Calculated properties

When a (001) film of GeO2 (≈9-Å-thick layer) is calculated with optB88-vdW, the electron affinity is 6.77 eV.
When a (010)-oriented monoclinic Cu2SnS3 surface (t_film = 5.8 Å) is calculated with PBE+D3(BJ), the electron affinity is 4.81 eV.
We ran DFT-LDA on a sheet of BiTeI (space group P3m1, #156) (2L) (remark: doubtful) and found that its electron affinity is 4.06 eV.
When a (010)-oriented ZrGeO4 surface (space group Cmmm, #65) (t_film = 6.7 Å) is calculated with GGA-PBEsol, the electron affinity is 5.71 eV.